## α-cristobalite SiO2(101) with 4.9 single silanols per nm², C atom (in C5H13O2Si; bonded to 3 H and O; one of 2 alike) of the adsorbed product of the step O-H* + Si(nPr)(OMe)3 → O-Si(nPr)(OMe)2* + MeOH, coverage 0.61 per nm²
r2SCAN ΔSCF on r2SCAN+rVV10 geometries results
remark: its lab check passed, but had no case like this; the product may have lower forms
C 1s core ionization energy (relative to the vacuum level of the surface with no adsorbate, calibrated using one experimental peak): 292.29 eV